First-principles data

According to r²SCAN, PbZnY in P63/mmc has a ρ_calc of 8.302 g/cm^3, a mean nearest-neighbour (NN) spacing of 2.852 Å, a cell length a of 4.528 Å, a lattice constant c of 16.29 Å and an average Pb-site bond length (3 nearest neighbors) of 2.764 Å.
At the vdW-DF3-opt1 level, Y3O2 in R-3m shows an atomic volume of 17.4 Å^3/atom.